DFT results

| Formula | Symmetry | Method | Remark | top zone-centre optical mode [1/cm] |
|---|---|---|---|---|
| CuGeSbSe | R3m | MACE-MPA-0 (machine-learned potential) | without LO-TO splitting | 241 |
| silver indium antimonide (Ag6InSb) | I4/mmm | r²SCAN | without LO-TO splitting | 134 |